At the rev-vdW-DF2 level, the reaction AlCl2F* → AlCl2* + F* on Al-terminated Al3Ta(110) (remark: this method puts whole depositions too far uphill) shows a reaction energy (each species adsorbed separately) of 0.73 eV.

According to optB88-vdW//rev-vdW-DF2, the step in which adsorbed CCH$_{2}$CH$_{2}$CCCHCHC and adsorbed O react to give adsorbed CCHCH$_{2}$CCCHCHC and adsorbed OH on Ru(0001) (remark: not checked against measurements) has a reaction energy (each species adsorbed separately) of 0.62 eV.

At the r²SCAN+rVV10//rev-vdW-DF2 level, *CH$_{3}$C(C)OH → *CH$_{3}$C(C)O + *H over Rh(111) (remark: not checked against measurements; the slab's lower magnetic state isn't used) shows a reaction energy (each species adsorbed separately) of -0.05 eV.

At the optB88-vdW//rev-vdW-DF2 level, breakdown of CH$_{3}$C(N)NCO already adsorbed on copper (111) into CH$_{3}$CN* and NCO* (remark: not checked against measurements) shows a reaction energy (each species adsorbed separately) of -0.15 eV.

According to optB88-vdW//r²SCAN+rVV10, the reaction Hf(NO3)4 → HfN4O12* (with its ring open) at a full inhibitor layer of acetic acid (bound by AcOH → C2H3O2* + ½ H2; 7.4 per nm²) on bare W(110) surface (cell footprint 1.48 nm²) (remark: not checked against measurements; its electronic state is in doubt; other bonds change too; the inhibitors move aside, over an unknown barrier) has a reaction energy (from the separated reactants to the adsorbed products) of -2.51 eV.

According to optB88-vdW//rev-vdW-DF2, the reaction SiCl2* → SiCl* + Cl* on Si-terminated tetragonal MoSi2(112) (remark: not checked against measurements; the surface itself rearranges) has a reaction energy (each species adsorbed separately) of -0.18 eV.

According to rev-vdW-DF2//r²SCAN+rVV10, the reaction [C4H7O]* + Mo(PhEt)2 → [C4H7O]Mo(PhEt)* + PhEt (Mo(PhEt)2 = bis(ethylbenzene)molybdenum) at a full inhibitor layer of butanal (bound by butanal → C4H7O* + ½ H2; 5.9 per nm²), less one molecule per cell, on bare Mo(110) surface (cell footprint 1.54 nm²) (remark: not checked against measurements) has a reaction energy (from the separated reactants to the separated products) of 2.48 eV.

At the ωB97M-V//r²SCAN+rVV10 level, the reaction Ge2H6 → GeH2(GeH3)* + H* on dimerized (100) face of Si$_{0.5}$Ge$_{0.5}$ (2×1 reconstruction, every dimer atom singly Cl-terminated) (cell footprint 1.22 nm²) (remark: not checked against measurements; one random arrangement of the alloy) shows a reaction energy (from the separated reactants to the adsorbed products) of 0.07 eV.

According to r²SCAN+rVV10//rev-vdW-DF2, the reaction CH3N(C)CH2CH2N(C)CH2* → CH3N(C)CH2CH2NC* + CH2* on Al/Co-terminated CoAl(110) (remark: not checked against measurements; the slab's lower magnetic state isn't used) has a reaction energy (each species adsorbed separately) of -0.69 eV.

At the RPBE//r²SCAN+rVV10 level, the reaction Zr(NMe2)4 → Zr(NMe2)3* + NMe2* (Zr(NMe2)4 = tetrakis(dimethylamido)zirconium) on bare Co(0001) surface (cell footprint 0.84 nm²) (remark: not checked against measurements) shows a reaction energy (from the separated reactants to the adsorbed products) of 1.00 eV.

According to r²SCAN+rVV10//rev-vdW-DF2, the reaction ring-C5* → CCCCC* on Ir(111) (ring-C5: a ring of bare carbon atoms) (remark: not checked against measurements) has a reaction energy (each species adsorbed separately) of -1.33 eV.

According to optB88-vdW//r²SCAN+rVV10, the reaction O-H* + HfCp2Cl2 → O-Hf(C5H5)Cl2* + CpH (HfCp2Cl2 = dichlorobis(cyclopentadienyl)hafnium) at a full inhibitor layer of (dimethylamino)trimethylsilane (bound by SiMe3(NMe2) + H* → SiC3H9* + C2H7N; 2.5 per nm²), less one molecule per cell, on a-HfO$_{2}$ with a surface OH coverage of 6.7 per nm² (cell footprint 1.19 nm²) (remark: not checked against measurements; one patch of a glass that a learned potential made; other bonds change too) has a reaction energy (from the separated reactants to the adsorbed products) of -0.39 eV and a reaction energy (from the separated reactants to the separated products) of -0.66 eV.

At the HSE06-D3(BJ)//r²SCAN+rVV10 level, the reaction Mg (adatom) + In (top layer) → Mg (top layer) + In (adatom) (an adatom's exchange into the top layer) on clean InP (110) facet (cell cross-section 1.47 nm² parallel to the surface) (remark: not checked against measurements) shows a reaction energy of -0.72 eV.

At the optB88-vdW//r²SCAN+rVV10 level, the reaction N-H* + HfCl4 → N-HfCl3* + HCl at a full inhibitor layer of benzotriazole (bound by benzotriazole + NH2* → C6H4N3* + NH3; 3.4 per nm²), less one molecule per cell, on NH$_{2}$/NH-terminated amorphous Si$_{3}$N$_{4}$ (4.3 NH$_{2}$/nm², 4.3 NH/nm²) (cell footprint 1.16 nm²) (remark: not checked against measurements; its edge-sharing tetrahedra may be unusually reactive; one patch of a glass that a learned potential made; the slab has a lower form) shows a reaction energy (from the separated reactants to the separated products) of 0.24 eV.

At the rev-vdW-DF2 level, the fragmentation of adsorbed CH$_{2}$NH$_{2}$ into CH$_{2}$ and NH$_{2}$ adspecies on Al-terminated Al$_{3}$Ti(110) (remark: not checked against measurements) shows a reaction energy (each species adsorbed separately) of -0.76 eV.

According to optB88-vdW//rev-vdW-DF2, the reaction BN* → B* + N* on Si-terminated C54-TiSi2(111) (remark: not checked against measurements; the surface itself rearranges) has a reaction energy (each species adsorbed separately) of -0.16 eV.

At the rev-vdW-DF2//r²SCAN+rVV10 level, the ligand transfer F* + SiCl4 → Cl* + SiFCl3, which hands Cl to a top Al atom (originally bonded to 6 F; already with 2 Cl in place of as many F) on α-AlF3(01-12) at its sixfold site (1.92 nm² cell) (remark: not checked against measurements; other bonds change too; the ligand ends on another atom) shows a reaction energy (from the separated reactants to the separated products) of 0.54 eV.

At the PBE0-D3(BJ) on r²SCAN+rVV10 geometries level, the reaction Si-O + NH3 → Si-NH2 + H-O of one molecule with one Si-O bond in a-SiO$_{2}$ (normal density, bond-switching model) (representative scissile bond of 1.61 Å, attacked Si center 4-fold coordinated by O, departing O 2-fold by Si with a bond angle of 146°) (remark: the same calculation in r2SCAN+rVV10 missed its lab check on reaction energies; the glass is a bond-switching model; other bonds change too) shows a reaction energy (from the free gas and the empty glass, negative if favourable) of 0.91 eV.

At the r²SCAN+rVV10//rev-vdW-DF2 level, the reaction TaBr* + H* → Ta* + HBr* on N-terminated ε-TaN(10-11) (remark: this method puts whole depositions too far uphill) shows a reaction energy (each species adsorbed separately) of 3.39 eV.

At the optB88-vdW//rev-vdW-DF2 level, CH$_{3}$OH* → CH$_{2}$OH* + H* on the Si-terminated CoSi$_{2}$(111) surface (remark: not checked against measurements) shows a reaction energy (each species adsorbed separately) of 0.20 eV.

According to r²SCAN+rVV10//rev-vdW-DF2, the elementary step CHCCH* → CHC* + CH* on Si-terminated IrSi(011) (b < a < c setting) (remark: not checked against measurements) has a reaction energy (each species adsorbed separately) of 0.77 eV.

At the HSE06-D3(BJ)//r²SCAN+rVV10 level, the reaction [C6H4N3]* + MoO2Cl2 → Cl* + [C6H4N3]MoO2Cl at a full inhibitor layer of benzotriazole (bound by benzotriazole + OH* → C6H4N3* + H2O; 3.6 per nm²) on amorphous Al2O3 with 7.2 OH per nm² (1.11 nm² cell) (remark: not checked against measurements; one patch of a glass that a learned potential made; the slab has a lower form) shows a reaction energy (from the separated reactants to the adsorbed products) of -0.30 eV and a reaction energy (from the separated reactants to the separated products) of 0.84 eV.

At the optB88-vdW//rev-vdW-DF2 level, the reaction NH* + O* → OH* + N* on Ru/Si-terminated CsCl-type RuSi(110) (remark: not checked against measurements) shows a reaction energy (each species adsorbed separately) of 0.55 eV.

At the RPBE//rev-vdW-DF2 level, the reaction Ru(EtCp)2* + H* → Ru(EtCp)* + EtCpH* on Al-terminated RuAl(100) (EtCpH: 1-ethylcyclopentadiene) (remark: this method puts whole depositions too far uphill) shows a reaction energy (each species adsorbed separately) of -1.22 eV.